DFT results

At the rev-vdW-DF2 level, the dissociation of adsorbed Al(CH₃CH(CH₂)CH₃)2Cl into adsorbed Al(CH₃CH(CH₂)CH₃)Cl and CH₃CH(CH₂)CH₃ on Al-terminated RuAl(100) (remark: this method puts whole depositions too far uphill) shows a ΔE_rxn (species adsorbed separately) of 0.33 eV. According to r2SCAN+rVV10, the clean ZrN(100) surface with an adsorbed Ir_2 cluster (most favorable stacked or standing-up configuration) (remark: the program warned about an electronic state) has a minimum Ir-Ir interatomic distance in the cluster of 2.31 angstrom, a distance to the nearest surface N atom of 2.02 angstrom, a net Bader charge of the cluster of -1.22 e, a net spin magnetisation of the cluster by Hirshfeld partitioning of 1.4 μB and a cluster–support adhesion energy, E_adh (gas-phase cluster fixed in the adsorbed geometry as reference, positive for binding) of 6.43 eV. At the PBE0-D3(BJ)//ωB97X-D3(BJ) level, gaseous Co(CO)3(NO) (name: tricarbonyl(nitrosyl)cobalt) shows an ionization energy without geometry relaxation of 8.47 eV. According to r2SCAN+rVV10, the reaction C6H9* + H2 → hexyne + H* at a full inhibitor layer of 3-hexyne (bound by hexyne → C6H9* + ½ H2; 3.3 per nm²) on bare Mo(110) (1.54 nm² cell) (remark: this method missed its lab check on layers' densities and losses; the reference surface relaxed to a lower form) has an adsorbed-product state energy with respect to the isolated reactants of -1.22 eV, a reaction energy from the separated reactants to the separated products of 1.80 eV and an energy cost of desorbing the volatile by-product of 3.02 eV. At the r2SCAN (VASP) level, As solute atom at an Al lattice site, coherent TB on (111), in aluminium (Fm3̄m) (remark: not checked against measurements) shows a segregation energy at the site closest to the fault plane (negative = bound) of -0.083 eV. According to transition-state theory on r2SCAN-D4//PBE0-D3(BJ), the gas-phase reaction SiH2Cl2 + HF → SiH2FCl + HCl (remark: not checked against measurements; the barrier from the reactants' complex may be much higher) has a lg(k′/s⁻¹) at 200 °C and 100 Pa coreactant partial pressure, pseudo-first-order of -6.8, a lg(k′/s⁻¹) at 300 °C and 100 Pa coreactant partial pressure, pseudo-first-order of -5.1 and a lg(k′/s⁻¹) at 400 °C and 100 Pa coreactant partial pressure, pseudo-first-order of -3.9. According to scalar-relativistic r2SCAN, an isolated neutral Se–Xe atom pair (most stable electronic state found) has an energy of the highest occupied orbital at an internuclear distance of 3.5 Å of -5.84 eV. At the r2SCAN ΔSCF level, a Hf atom (bonded to 5 O at 1.99 to 2.09 Å; 3.5 Å into the amorphous HfO2 from the electrode's outer plane) in a stack of TiN(001)/a-HfO₂/TiN(001) MIM structure with 5.2 added oxygen atoms per nm² (remark: atoms' shifts narrowly missed their lab check; one small model of the interface; the stack has a lower, rebuilt form; the shift's zero is unsure by a few tenths of an eV; the frozen core made Hf's shifts 21% too large in test molecules) shows a Hf 4f CLS vs. mean BE in a-HfO₂ at 3–5.5 Å from the metal of 0.03 eV. At the ωB97M(2)//PBE0-D3(BJ) level, the gas-phase reaction Ta2F10 → 2 TaF5 (remark: not checked against measurements) shows a 298 K dissociation enthalpy of 114.3 kJ/mol. According to HSE06, interstitial H near the interface of HfO2 on Si(001) (2.2 Å into the amorphous HfO2 from interface 1, the upper (001) face of Si against HfO2, bonded to 1 O at charge +1, bonded to 1 Hf + 1 Si at charge -1) (remark: one site in one model; one charge is only metastable; its depth differs with its charge; this method missed its lab check; includes rebonding) has a configuration coordinate displacement ΔQ for the +1/-1 transition of 9.7 amu^½ Å. At the PBE0-D3(BJ)//ωB97X-D3(BJ) level, gaseous InH3(NH3) (name: amminetrihydridoindium) (remark: not checked against measurements) shows an ionization energy without geometry relaxation of 9.44 eV, an adiabatic ionisation potential (AIP) for forming the cation as weakly bound fragments of 7.75 eV, an adiabatic electron affinity EA_ad (anion fragments into a weakly bound complex) of 0.08 eV and a negative-ion vertical detachment energy (ion made up of loosely held fragments) of 1.42 eV. According to r2SCAN+rVV10, the reaction O-SiMe2(NMe2)* + N2H4 → O-SiMe2(NHNH2)* + HNMe2 (co-reactant's ligand exchange; following O-H* + SiMe2(NMe2)2 → O-SiMe2(NMe2)* + HNMe2; the grafted Si is bonded to one O of the surface) on OH-terminated α-cristobalite SiO₂(101), 4.9 single SiOH/nm² (1.63 nm² surface cell) has a Si-N bond length of the newly formed bond in the product of 1.78 angstrom and a H-O bond length of the newly formed bond in the product of 1.01 angstrom. According to ωB97M-V//ωB97X-D3(BJ), the gas-phase dissociative electron attachment e⁻ + PCl2(NHtBu) → PCl2 + NHtBu⁻ (remark: not checked against measurements) has a minimum energy thermochemically required for the reaction at 0 K of 2.62 eV. According to r2SCAN+rVV10, the reaction Ru(EtCp)2 → C14H17Ru* + H* (by C-H scission; Ru(EtCp)2 = bis(ethylcyclopentadienyl)ruthenium) at a full inhibitor layer of (dimethylamino)trimethylsilane (bound by SiMe3(NMe2) → SiC5H14N* + ½ H2; 2.0 per nm²), less one molecule per cell, on Co (0001), bare (1.47 nm² supercell) (remark: not checked against measurements) has an adsorbed-product state energy with respect to the isolated reactants of -1.17 eV. At the B2GP-PLYP-D3(BJ)//ωB97X-D3(BJ) level, the reaction SiCl₂(NiPr₂)(g) → SiCl₂(g) + NiPr₂(g) (remark: not checked against measurements) shows a bond cleavage energy at 0 K of 2.27 eV. According to PBEsol + Landauer transport, Si substituting for Ti at the asymmetric 82° grain boundary (-1 3 -2)/(-1 0 1) in C54 TiSi2 (lowest arrangement found, 4.97 antisite atoms per nm², with a the shortest axis and c the longest) (remark: the same calculation in r2SCAN missed its lab check on pure metals' clean boundaries) has an area-normalized resistance of 2.52 fΩ m², an average probability that an electron coming from the (1̄ 3 2̄) grain is reflected of 61.2 %, an average probability that an electron coming from the (1̄ 0 1) grain is reflected of 62.1 % and an area-normalized Landauer conductance of 0.2442 ×10¹⁵ S/m². According to r2SCAN+rVV10//rev-vdW-DF2, Al(C₂H₅)₂* → Al(C₂H₅)* + C₂H₅* on Al/Ni-terminated NiAl(110) (remark: this method puts whole depositions too far uphill) has a ΔE_rxn (species adsorbed separately) of 0.33 eV. At the LAK on r2SCAN geometries level, an In atom (neighbours O at 2.08, 2.09, 2.10, 2.22 and 2.38 Å; nearest metal Ga at 2.92 Å; 2.24 Å from the defect) at an O vacancy (charge +1; the missing O was bonded to 2 In and 2 Ga; nearest metals Ga at 2.1 Å, In at 2.2 Å, In at 2.2 Å, Ga at 2.6 Å and Ga at 3.1 Å) in amorphous In-Ga oxide (In:Ga = 1:5) (remark: not checked against measurements; a learned potential made the glass; the isotropic part lacks core polarization; this form is never the stable one in HSE06) shows an isotropic hyperfine constant A_iso of ¹¹⁵In of 1223 MHz, a weakest principal hyperfine coupling to the indium-115 nucleus of 1172 MHz, a second-strongest principal hyperfine coupling to the indium-115 nucleus of 1177 MHz and an A_max(¹¹⁵In) (hyperfine principal value of largest magnitude) of 1319 MHz. According to harmonic transition-state theory on rev-vdW-DF2, NH₃(ads) → NH₂(ads) + H(ads) on MeCp-covered Ir(111) (1.9 MeCp/nm²) (surface cell area 1.61 nm²) (remark: this method missed its lab check on clean surfaces' barriers) has a log10 kf(200 °C) in s⁻¹ of 4.0, a log10 kf(300 °C) in s⁻¹ of 5.5, a log10 kf(400 °C) in s⁻¹ of 6.6 and a log10 of the backward rate constant in site⁻¹ s⁻¹ at 300 °C and unit coverages of 6.8. According to r2SCAN+rVV10, α-In₂Se₃-like monolayer In₂S₃ (at -1% biaxial strain, in a form that is polar, but stacked as AbBaC, on the polar form's lattice) (remark: not checked against measurements) has a ΔE relative to the polar phase of 5.95 meV per 5-atom cell. At the ωB97M-V/SMD//B3LYP-D4 level, the second activated complex formed as NH₃ splits the silicon–oxygen bond of Si(OSiH₃)₃-OH (a cluster mimicking SiO₂) in aqueous solution (3 further explicit waters, etchant at 1 mol/L, associative path; at this point: Si-O forms) shows a Si–O(leaving group) Wiberg bond index of 0.63, a partial charge on the central Si from IAO population analysis of 1.82 e, an IAO atomic charge on the departing O atom of -0.88 e and a Wiberg bond order (WBO) of the forming silicon–oxygen bond of 0.16. At the CCSD(T)//PBE0-D3(BJ) level, the gas-phase reaction B(OEt)3 → BH(OEt)2 + MeCHO (remark: not checked against measurements) shows a one-step enthalpy of the transition state relative to the reactants at 298 K of 292.5 kJ/mol. According to harmonic transition-state theory on rev-vdW-DF2, the reaction Mo((CH3)3CN)2(NH)* → Mo((CH3)3CN)2N* + H* on Mo/N-terminated β-Mo2N(001) (remark: this method missed its lab check on barriers; the program warned about an electronic state) has a log10 kf(200 °C) in s⁻¹ of 2.6, a log10 kf(300 °C) in s⁻¹ of 4.5, a log10 kf(400 °C) in s⁻¹ of 5.8 and a log10 of the backward rate constant in site⁻¹ s⁻¹ at 300 °C and unit coverages of 4.9. At the ωB97M-V//ωB97X-D3(BJ) level, gaseous NbOF3 (name: trifluorooxoniobium) shows a Nb(4d) character of the attached electron's orbital at the anion's equilibrium geometry of 62 %, a Nb(5s) character of the attached electron's orbital at the anion's equilibrium geometry of 15 %, a F(2p) character of the attached electron's orbital at the anion's equilibrium geometry of 10 %, an O(2p) character of the attached electron's orbital at the anion's equilibrium geometry of 7 %, a portion of the geometry-optimised anion's extra-electron orbital falling outside the shells occupied in the free atoms of 6 % and a root-mean-square radius of the excess electron's orbital at the optimized anion geometry of 1.5 angstrom.